According to DFT-r2SCAN, CuHg(SeO₃)₂ [P2₁/c, monoclinic] has a crystal cohesive energy of 3.38 eV atom⁻¹.
At the HSE06+D3 level, inverse Heusler Fe₂CoSi [F4̄3m, cubic] shows an E_form of -0.29 eV atom⁻¹.